Calculated properties

HISS run on regular Hf atom (as a self-trapping site) near the interface of amorphous HfO2 on amorphous In3GaZn2O8, 2.4 Å into the amorphous HfO2 from interface 1, at a site bonded to 6 O, Fermi level at the VBM of amorphous In3GaZn2O8 (remark: one site in one model; not checked against measurements) finished: formation energy from the neutral site as built (charge 0) = 0.00 eV